First-principles data

[TASK] N substituting for O together with added H near the amorphous SiO2/amorphous InGaZnO4 interface (structural model 2), within non-crystalline InGaZnO4, 6.4 Å from interface no. 1 (remark: one site in one model; one charge is only metastable; the glass itself may hold the carrier; includes a wider rearrangement of the stack; an unsure charge correction; its depth differs with its charge; the same calculation in HSE06 missed its lab check): +6/+5 CTL referenced to the VBM of amorphous InGaZnO4 = -0.05 eV
[HSE] N substituting for O near the a-Al2O3/a-InGaZnO4 interface, within non-crystalline InGaZnO4, 6.5 Å from interface no. 1 (remark: one site in one model; a metastable level; includes a wider rearrangement of the stack; its depth differs with its charge; this method missed its lab check): +4/+3 CTL referenced to the VBM of amorphous InGaZnO4 = 1.41 eV